DFT results

Crystal	Case	Theory	Remark	Result
reaction Ru(PhEt)(chd)* → Ru(cyclo[C(CHCH3)CHCHCHCHCH])(chd)* + H* on Ru(10-11)	PhEt: ethylbenzene, chd: 1,3-cyclohexadiene	harmonic transition-state theory on optB88-vdW//rev-vdW-DF2	the same calculation in rev-vdW-DF2 missed its lab check on barriers; an adsorbed state has a lower form, perhaps behind a barrier	log10 of the forward rate coefficient in s⁻¹ at 200 °C 8.4; log10 of the forward rate coefficient in s⁻¹ at 300 °C 9.2; log10 of the forward rate coefficient in s⁻¹ at 400 °C 9.8
reaction Rh(MeCp)(chd)* + O* → Rh(MeCp)* + cyclo[CH(O)CH2CH2CHCHCH]* on Rh(111) precovered with 7.6 O per nm²	1.57 nm² cell, chd: 1,3-cyclohexadiene	harmonic transition-state theory on RPBE//rev-vdW-DF2	includes a transfer of charge that depends on the cell, and is probably overstated; the layer has a lower arrangement that the search missed; the layer rearranges into a higher form than its reference, and a lower one may exist; the search may have missed a lower arrangement of the layer; the path may rise further; only an estimate, as no saddle converged; may be too fast, as any rise to the separated fragments isn't counted	log10 of the forward rate constant in s⁻¹ at 200 °C, per site at unit coverages -8.4; log10 of the forward rate constant in s⁻¹ at 300 °C, per site at unit coverages -4.7; log10 of the forward rate constant in s⁻¹ at 400 °C, per site at unit coverages -2.2